Simulation summary

Within PBEsol, Al3 Pd1 Zr2 (No. 194) is found to have a bulk modulus B of 133 GPa.
Al2 Ti3 Zn1 (No. 123) was studied in PBEsol, where its bulk modulus B equals 121 GPa.
Within rVV10, 1T'-TaTe2 (C2/m) is found to have a bulk modulus B of 42 GPa.
Within PET-OMat-S (machine-learned potential), Ge1 Si2 Ta3 W3 (No. 189) is found to have a bulk modulus B of 228 GPa.
Within rVV10, I2 La2 Pb1 (No. 164) is found to have a bulk modulus B of 24 GPa.
Within PET-OMAD-S (machine-learned potential), Ba2 S1 Te1 (No. 59) is found to have a bulk modulus B of 37 GPa.
Pt1 S3 Se1 Ti1 (No. 8) was studied in r²SCAN+D3(BJ), where its bulk modulus B equals 42 GPa.
Ag3Al7 (C2/m) was studied in EAM (force field), where its bulk modulus B equals 101 GPa.
Within MACE-MPA-0+D3(BJ) (machine-learned potential), Br2 Cl6 Nb1 Ta1 (No. 5) is found to have a bulk modulus B of 14 GPa.
Ti2ZnAl3 (P63/mmc) was studied in PET-OMAD-S (machine-learned potential), where its bulk modulus B equals 112 GPa.
Within PBEsol, Nb5 Ta4 (No. 164) is found to have a bulk modulus B of 196 GPa.
Cu2 Fe1 Ni1 (No. 99) was studied in EAM (force field), where its bulk modulus B equals 138 GPa.
InBP2 (P3m1) was studied in PBEsol, where its bulk modulus B equals 88 GPa.
Within PBEsol, Co1 Si2 Ti1 Zr1 (No. 22) (remark: doubtful: it relaxed to a cell whose proportions differ from the given one's by over 8%) is found to have a bulk modulus B of 157 GPa.
Within PBEsol, Ag1 Fr3 K2 P1 Sb1 (No. 160) is found to have a bulk modulus B of 17 GPa.
Within r2SCAN, MoWNi8 (P2/m) is found to have a bulk modulus B of 212 GPa.
Within SevenNet-0 (machine-learned potential), Ca3 Sn5 (No. 63) is found to have a bulk modulus B of 32 GPa.
FrRb4H5 (Immm) was studied in PBEsol, where its bulk modulus B equals 12 GPa.
Within MACE-MPA-0+D3(BJ) (machine-learned potential), Bi1 In1 Te1 (No. 62) (remark: doubtful: it relaxed to a cell whose proportions differ from the given one's by over 8%) is found to have a bulk modulus B of 23 GPa.
ZrTaN3 (Pnma) was studied in PET-MAD-S 1.6 (machine-learned potential), where its bulk modulus B equals 277 GPa.
Hg3 Se4 Zn1 (No. 8) was studied in Stillinger-Weber (force field), where its bulk modulus B equals 56 GPa.
Within PBEsol, Ga2 Ru1 Sc4 Zn1 (No. 166) is found to have a bulk modulus B of 103 GPa.
Within HSE06, Al1 Co1 Li1 Ta1 (No. 216) is found to have a bulk modulus B of 171 GPa.
Ag1 Pt4 (No. 12) was studied in r2SCAN, where its bulk modulus B equals 229 GPa.
Within SevenNet-0 (machine-learned potential), Ge3 Hf3 Ni2 (No. 63) is found to have a bulk modulus B of 151 GPa.
As3 Co2 Fe2 P1 Pd4 (No. 42) was studied in r2SCAN, where its bulk modulus B equals 172 GPa.
GaAl2B2As5 (R3m) was studied in PET-OMat-S+D3(BJ) (machine-learned potential), where its bulk modulus B equals 87 GPa.
Y2S2Te (Immm) was studied in HSE12, where its bulk modulus B equals 51 GPa.
half-Heusler TiPtGe (No. 216) was studied in SevenNet-0 (machine-learned potential), where its bulk modulus B equals 141 GPa.
Within PBEsol, Pt4 Rh1 (No. 87) is found to have a bulk modulus B of 291 GPa.
Fr5BrClI3 (Cm) was studied in PET-MAD-S 1.6 (machine-learned potential), where its bulk modulus B equals 9 GPa.
Within MEAM (force field), Pd4Cu5 (Immm) is found to have a bulk modulus B of 167 GPa.